Calculated properties

Compound & Symmetry & Case & Functional & Result \\
\hline
GaRh$_6$Sc$_5$ & Immm & neutral scandium monovacancy (site 3 of 3), 24 atoms per supercell & HSE06 hybrid DFT & electronic DOS in a window of about ±0.4 eV centered on the Fermi energy 0.261 states/eV per atom \\
PtYMg$_5$ & Cmcm & - & DFT (PBEsol) & electronic DOS in a window of about ±0.4 eV centered on the Fermi energy 0.485 states/eV per atom \\
TiHf$_7$C$_8$ & R$\bar{3}$m & - & r2SCAN+SOC & electronic DOS in a window of about ±0.4 eV centered on the Fermi energy 0.126 states/eV per atom \\
VNbTa$_4$N$_6$ & P$\bar{6}$ & neutral tantalum monovacancy (site 2 of 3), 36 atoms per supercell & HSE06 hybrid DFT & electronic DOS in a window of about ±0.4 eV centered on the Fermi energy 0.162 states/eV per atom \\
beta′-Mg$_9$Si$_5$ & - & bismuth atom occupying a silicon lattice site (site 3 of 3), sublattice concentration 1/10 & r2SCAN meta-GGA & electronic DOS in a window of about ±0.4 eV centered on the Fermi energy 0.213 states/eV per atom \\
inverse trirutile V$_2$WO$_6$ & - & gallium atom occupying a vanadium lattice site, sublattice concentration 1/8 & r2SCAN+rVV10 & electronic DOS in a window of about ±0.4 eV centered on the Fermi energy 0.297 states/eV per atom; spin polarisation in the vicinity of the Fermi level 98.13 %; total spin magnetic moment of the cell 14 Bohr magnetons; largest on-site spin moment 1.571 Bohr magnetons \\
Ni$_7$Ta & P$\bar{6}$m2 & - & HSEsol & electronic DOS in a window of about ±0.4 eV centered on the Fermi energy 0.736 states/eV per atom \\
NbTiZr$_2$N$_4$ & P4mm & neutral titanium monovacancy, 32 atoms per supercell & DFT (PBEsol) & electronic DOS in a window of about ±0.4 eV centered on the Fermi energy 0.365 states/eV per atom \\